DFT results

With r2SCAN meta-GGA, we obtain for the CsCl-type RuAl(110) / CsCl-type RhAl(110) junction (listed from the bottom up, strained by up to 0.1%, close-packed rows parallel) (remark: an idealized interface) a net Bader charge per area of the lower RuAl of -1.7 e/nm² and a net Bader charge per area of the upper RhAl of 1.7 e/nm².
With r2SCAN meta-GGA, we obtain for the CsCl-type RuAl(110) / 4 atomic planes of hcp Ru(0001) / CsCl-type RuAl(110) junction (listed from the bottom up, matched at 5:10:5 surface cells, strained by up to 3.2%, close-packed rows parallel) (remark: an idealized interface) a net Bader charge per area of the lower RuAl of 3.2 e/nm², a net Bader charge per area of the Ru of -6.4 e/nm² and a net Bader charge per area of the upper RuAl of 3.2 e/nm².